Calculated properties

formula & symmetry & functional & shear modulus [GPa] & Young's modulus [GPa] \\
\hline
Hf4N & Pm-3m & r2SCAN & 85 & 216 \\